boron carbide in P-1, triclinic by DD-r²SCANH → DD-r²SCANH direct–fundamental gap difference Eg,dir − Eg 0.04 eV
film of ZnGeN2 (010) [Pna21] on ScAl3N4 (010) [Cm] [wurtzite (11-20)] by r²SCAN+rVV10 → interfacial work of separation 4.18 J/m², smallest cross-interface atomic separation 1.87 Å, interface dipole 1.67 eV
Hf3Si2 (100) [P4/mbm]/CaO (100) [Fm-3m] by r²SCAN+rVV10 with HSE06 band edges (remark: this method failed a lab check: a barrier's change between two metals on one substrate) → n-type Schottky barrier height 1.21 eV, p-type Schottky barrier height 4.10 eV
film of AlN (11-20) [P63mc] on Si2N2O (110) [Cmc21] by r²SCAN+rVV10 → interfacial work of separation 3.59 J/m², smallest cross-interface atomic separation 1.73 Å, interface dipole -0.432 eV
Zr3P in P42/n, (120) surface by r²SCAN → vacuum work function 3.50 eV
film of Ti5Se4 (100) [I4/m] on BeS (110) [F-43m] by r²SCAN+rVV10 → smallest cross-interface atomic separation 2.25 Å, interface dipole -0.209 eV
film of NbN (100) [Fm-3m] on MgO (100) [Fm-3m] by r²SCAN+rVV10 → smallest cross-interface atomic separation 2.59 Å, interface dipole 0.598 eV
film of Bi2Al4O9 (010) [Pbam] on BaTiO3 (010) [Amm2] by r²SCAN+rVV10 → interfacial work of separation 0.499 J/m², smallest cross-interface atomic separation 2.23 Å, interface dipole -0.803 eV
ZnCdS (50% Zn)/SiGe (90.625% Ge), coherently strained to (110)-oriented GaAs by HSE06+SOC (remark: this method failed a lab check: barrier for electrons) → conduction band offset (second layer relative to the first layer) 0.240 eV
P42/mnm GeO2(100) on P63mc CdSe(10-10) by r²SCAN+rVV10 with HSE06 band edges → valence band offset (film relative to the substrate) -2.87 eV, conduction band offset (film relative to the substrate) -0.576 eV
Fm-3m VH2(111) on Fm-3m K2Te(111) by r²SCAN+rVV10 → smallest cross-interface atomic separation 2.68 Å, interface dipole 2.43 eV
InGaAs (50% In)/Al0.25Ga0.75As0.4375Sb0.5625, coherently strained to (001)-oriented InP by HSE06+SOC → conduction band offset (second layer relative to the first layer) 0.720 eV, valence band offset (first layer relative to the second layer) -0.332 eV, calculated band gap of the first layer 0.652 eV, calculated band gap of the second layer 1.04 eV